{"compound": "Y2PS(10-17) slab", "space_group": "R-3m", "method": "r²SCAN", "surface energy [J/m2]": 1.07}
{"compound": "Mg2Si2As3P", "space_group": "C2", "method": "HSE", "computed band gap [eV]": 1.81}
{"compound": "δ-SnAu", "space_group": "P63/mmc", "method": "r²SCAN", "adsorption energy of H by r2SCAN [eV]": 0.25, "adsorption energy of S by r2SCAN [eV]": -0.31, "adsorption energy of H less that of S by r2SCAN [eV]": 0.56}
{"compound": "V2MnO4(311) slab", "space_group": "Fd-3m", "method": "r²SCAN", "surface energy [J/m2]": 1.44}